DFT results

1. hollandite-type RbRu4O8, +2.4% biaxial strain in the (001) plane: GGA-PBEsol electronic DOS in a window of about ±0.4 eV centered on the Fermi energy 0.709 states/eV per atom, strain energy 8.436 meV per atom, direction-averaged in-plane stress σ_ip (positive for tension) 4.900 GPa
2. Si7Ge3Sn4 [Imm2], +1.5% uniaxial strain along [010]: r²SCAN electronic DOS in a window of about ±0.4 eV centered on the Fermi energy 0.067 states/eV per atom, strain energy 2.003 meV per atom, uniaxial tensile stress (negative in compression) 1.731 GPa
3. Y5Pb3 [P63/mcm], +1% biaxial strain in the (10-10) plane: GGA-PBEsol electronic DOS in a window of about ±0.4 eV centered on the Fermi energy 0.683 states/eV per atom, strain energy 2.020 meV per atom, direction-averaged in-plane stress σ_ip (positive for tension) 1.247 GPa
4. TaMo2ReS8 (tantalum molybdenum rhenium sulfide) [Pmm2], -1.5% biaxial strain in the (010) plane: r2SCAN+D3(BJ) electronic DOS in a window of about ±0.4 eV centered on the Fermi energy 0.387 states/eV per atom, strain energy 7.171 meV per atom, direction-averaged in-plane stress σ_ip (positive for tension) -4.113 GPa
5. Si3C [P3m1], +2.4% biaxial strain in the (0001) plane: WC electronic DOS in a window of about ±0.4 eV centered on the Fermi energy 0.153 states/eV per atom
6. VB2 [P63/mmc]: PW91 electronic DOS in a window of about ±0.4 eV centered on the Fermi energy 0.240 states/eV per atom
7. PtNiSi2 (platinum nickel silicide) [P21], +1% biaxial strain in the (001) plane: GGA-PBE electronic DOS in a window of about ±0.4 eV centered on the Fermi energy 0.302 states/eV per atom, direction-averaged in-plane stress σ_ip (positive for tension) 1.663 GPa
8. MnFe2PdNi8 intermetallic [P4mm]: vdW-DF-cx electronic DOS in a window of about ±0.4 eV centered on the Fermi energy 0.880 states/eV per atom, spin polarization ratio near the Fermi energy -39.29 %, maximum local spin moment 3.178 Bohr magnetons
9. Pb3SnRu2O9 (lead tin ruthenium oxide) [P4/mmm]: GGA-PBEsol electronic DOS in a window of about ±0.4 eV centered on the Fermi energy 0.370 states/eV per atom, spin polarization ratio near the Fermi energy -17.30 %
10. Nb4C3Hf [P63/mmc], +3% biaxial strain in the (0001) plane, other dimensions held: RPBE electronic DOS in a window of about ±0.4 eV centered on the Fermi energy 0.621 states/eV per atom
11. HfZrTi2Si8 [Cm], at 2 GPa: GGA-PBE electronic DOS in a window of about ±0.4 eV centered on the Fermi energy 0.275 states/eV per atom
12. BaFe2Al9 [P6/mmm], -0.5% biaxial strain in the (0001) plane: GGA-PBE (remark: doubtful) electronic DOS in a window of about ±0.4 eV centered on the Fermi energy 0.532 states/eV per atom